Simulation summary

At the GGA-PBEsol level, the silver impurity atom on the (111) facet of Cu (Fm-3m) (unreconstructed stepped (332) slab, type-B close-packed step edge with a triangular microfacet, terraces 11.7 Å across, 7.6 Å of step per Ag atom) (remark: not checked against measurements) shows a binding energy to the step (from its best terrace site to its best step site, positive if it gathers at steps) of 0.16 eV, a change in the step energy per length (on moving the Ag from the terrace to the step) of -21 meV/Å, a log10 of the ratio of its best step site's occupancy to its best terrace site's (dilute Boltzmann estimate at 25 °C) of 2.7, a log10 of the ratio of its best step site's occupancy to its best terrace site's (dilute Boltzmann estimate at 200 °C) of 1.7 and a log10 of the ratio of its best step site's occupancy to its best terrace site's (dilute Boltzmann estimate at 400 °C) of 1.2.
According to r2SCAN+rVV10 on rescaled PBEsol geometries, the solute Mo on the (0001) surface of Ru (P63/mmc) (unreconstructed, with the A step (close-packed, with a square microfacet), on the vicinal (01-19) surface with terraces 10.5 Å wide on average, between A and B steps in turn, one Mo per 8.1 Å of step) (remark: not checked against measurements) has a binding energy to the step (from its best terrace site to its best step site, positive if it gathers at steps) of 0.18 eV, a change in the step energy per length (on moving the Mo from the terrace to the step) of -22 meV/Å, a log10 of the ratio of its best step site's occupancy to its best terrace site's (dilute Boltzmann estimate at 25 °C) of 3.0, a log10 of the ratio of its best step site's occupancy to its best terrace site's (dilute Boltzmann estimate at 200 °C) of 1.9 and a log10 of the ratio of its best step site's occupancy to its best terrace site's (dilute Boltzmann estimate at 400 °C) of 1.3.